Formula; Space group; Case; Method; Remark; Result
BaPbTi2O6 (barium lead titanium oxide); Pmm2; +1.5% shear deformation between [001] and [010]; PW91; doubtful; electron band mass 0.69 m_0
ordered In0.25Ga0.25Al0.5Sb; Pm; -; HSE06@PBE; -; theoretical energy band gap 0.63 eV